Calculated properties

We ran r²SCAN on YAl2C2 (P63/mmc) and found that its bulk modulus B0 is 140 GPa. We ran r2SCAN+rVV10 on Al₄GeSb₂Te (I4̄2m, tetragonal) and found that its shear modulus of elasticity is 32 GPa and its tensile modulus is 81 GPa. When AlCrFeO₄ (P4₁22, tetragonal) is calculated with r²SCAN, the total magnetic moment per atom is 0.00 Bohr magnetons per atom. When Al₃BaPt (I4mm, tetragonal) is calculated with r²SCAN, the shear modulus of elasticity is 37 GPa and the tensile modulus is 94 GPa. We ran r²SCAN on Ac3GeS2 (I4/mmm) and found that its shear modulus of elasticity is 35 GPa and its tensile modulus is 90 GPa. We ran r2SCAN+rVV10 on CrCsTe (P4/nmm, tetragonal) and found that its total magnetic moment per atom is 0.00 Bohr magnetons per atom. We ran r²SCAN on Ca₃N₆Ti₂Zr (Pmmn, orthorhombic) and found that its total magnetic moment per atom is 0.00 Bohr magnetons per atom. When a GaPtSi(101) slab (P4/nmm, tetragonal) is calculated with r²SCAN, the surface energy γ is 0.99 J/m².